Computed values

Ni₂CoAlSe₄ (P1, No. 1)
functional: DFT-r2SCAN
net spin moment: 0.00 μB/atom

Tl₃Au₄Te₃ (P2₁/m, No. 11)
functional: DFT-PBEsol
net spin moment: 0.00 μB/atom

CoMnO₄ (P4̄2₁m, No. 113)
functional: DFT-r2SCAN
net spin moment: 0.00 μB/atom

HgGa₂Te₄ (Cmce, No. 64)
functional: r²SCAN+rVV10
net spin moment: 0.00 μB/atom

LuRu₂Al (Fm3̄m, No. 225)
functional: DFT-r2SCAN
net spin moment: 0.00 μB/atom

SnGeSeS (P63mc)
functional: r²SCAN+rVV10
net spin moment: 0.00 μB/atom

BaMgSi (P2₁/m, No. 11)
functional: DFT-r2SCAN
net spin moment: 0.00 μB/atom

CsGaHP₃O₁₀ (C2, No. 5)
functional: DFT-r2SCAN
net spin moment: 0.00 μB/atom

Hf₅TaGa₄ (P4/m, No. 83)
functional: DFT-r2SCAN
net spin moment: 0.05 μB/atom

Y₂Ir₃Ge₅ (Ibam, No. 72)
functional: DFT-r2SCAN
net spin moment: 0.00 μB/atom

Sr5V2P2O6 (P63/mmc)
functional: r²SCAN+U
net spin moment: 0.00 μB/atom

NaMn(CN)₃ (R3̄, No. 148)
functional: DFT-r2SCAN
net spin moment: 0.25 μB/atom

CsMnFe₂Se₄ (P2, No. 3)
functional: DFT-r2SCAN
net spin moment: 0.00 μB/atom

EuZnPF (P4/nmm, No. 129)
functional: DFT-r2SCAN
net spin moment: 0.00 μB/atom

FeSb₂O₆ (Immm, No. 71)
functional: r²SCAN+U
remark: the magnetic order is undecided
net spin moment: 0.00 μB/atom

CuGa₅Te₈ (P4̄2m, No. 111)
functional: r²SCAN+rVV10
net spin moment: 0.00 μB/atom